Within r2SCAN, Fe5Co24 (space group I-43m) is found to have a net magnetization of 2.00 μB/atom.
VTeS (space group C2/m) (spin polarisation off) was studied in r2SCAN+rVV10, where its calculated density equals 5.70 g/cm3, its E_coh equals 4.28 eV atom⁻¹ and its total DOS at the Fermi energy equals 0.646 per eV per atom.
The (100) surface of ScCuSi (space group Pnma) was studied in r2SCAN, where its WF equals 2.23 eV.
SnMnF4 (space group P-1) (double counting: following, bands: pbesol, kelvin: 600) was studied in PBEsol+DMFT at 600 K with no U on the anions, where its magnetic-ion contribution to the states at the poorer edge of the DMFT gap (0 if there is no gap or a wide band sets it) equals 0.00 %.
Cd4PtPd15 (space group P4/mmm) was studied in HSE06, where its computed bandgap energy equals 0.00 eV.
Sc3NiSi3 (space group C2/m) was studied in r2SCAN, where its elastic shear modulus equals 77 GPa and its Young's modulus equals 191 GPa.
Within r2SCAN, the (103) Ti2HfC3 surface (space group Immm) is found to have a surface energy of 1.77 J/m2.
Within r2SCAN+U+rVV10, Mn2ZrF8·6H2O (space group C2/c) is found to have a formation energy per atom of -2.00 eV atom⁻¹.
Within HSE06, ScSBr (space group Pmmn) is found to have a computed bandgap energy of 3.19 eV.
CoFe2Ge (space group F-43m) (double counting: fixed, bands: pbesol, kelvin: 600) was studied in PBEsol+DMFT at 600 K with a fixed double counting, where its magnetic-ion contribution to the states at the poorer edge of the DMFT gap (0 if there is no gap or a wide band sets it) equals 0.00 %.
Within r2SCAN+U, VGa4O8 (space group C2/m) is found to have an elastic shear modulus of 81 GPa and a Young's modulus of 210 GPa.
Within r2SCAN, on the structure from r2SCAN, Ho2O2Se (space group I4/mmm) is found to have an optical relative permittivity at the r²SCAN level of 5.58.